- TiGeO4 (Cmmm, no. 65): G₀W₀@r2SCAN (with r2SCAN's spin-orbit coupling added) calculated least direct gap by G0W0 with spin-orbit coupling 3.19 eV, calculated excess of the least direct gap over the band gap by G0W0 with spin-orbit coupling 0.00 eV
- NaZn2GaSe4 (I-42m): G₀W₀@r2SCAN (with r2SCAN's spin-orbit coupling added) calculated least direct gap by G0W0 with spin-orbit coupling 2.71 eV, calculated excess of the least direct gap over the band gap by G0W0 with spin-orbit coupling 0.00 eV
- CdMg3S4 (P-43m, no. 215): G₀W₀@r2SCAN (with r2SCAN's spin-orbit coupling added) calculated least direct gap by G0W0 with spin-orbit coupling 4.53 eV, calculated excess of the least direct gap over the band gap by G0W0 with spin-orbit coupling 0.00 eV
- cubic gallium nitride: G₀W₀@r2SCAN (with r2SCAN's spin-orbit coupling added) calculated least direct gap by G0W0 with spin-orbit coupling 3.37 eV, calculated excess of the least direct gap over the band gap by G0W0 with spin-orbit coupling 0.00 eV
- Ba3RhC3N3 (P6_3/m, no. 176): G₀W₀@r2SCAN (with r2SCAN's spin-orbit coupling added) calculated least direct gap by G0W0 with spin-orbit coupling 1.88 eV, calculated excess of the least direct gap over the band gap by G0W0 with spin-orbit coupling 0.58 eV